crystal, system, method, remark, result
Ru_6 cluster on the clean TiN(100) surface, "lowest form found, unreacted with the surface", r2SCAN+rVV10, this method missed its lab check, "cluster binding energy per atom vs. separated adatoms on the surface (positive = bound) 1.18 eV; dissociation energy for loss of one atom as an isolated adatom 1.25 eV; per-atom energy with the bulk metal as zero 1.84 eV; cluster binding energy per atom with respect to atoms in vacuum (> 0 if bound) 4.83 eV; E_frag (4 + 2 atoms, fragments adsorbed) 2.35 eV; E_frag (3 + 3 atoms, fragments adsorbed) 2.58 eV"
Cu cluster with 4 atoms on Pt(111), "lowest form found, unreacted with the surface", RPBE, the same calculation in r2SCAN+rVV10 missed its lab check, "cluster binding energy per atom vs. separated adatoms on the surface (positive = bound) 0.12 eV; dissociation energy for loss of one atom as an isolated adatom 0.18 eV; per-atom energy with the bulk metal as zero 0.13 eV; cluster binding energy per atom with respect to atoms in vacuum (> 0 if bound) 2.91 eV; E_frag (2 + 2 atoms, fragments adsorbed) 0.39 eV"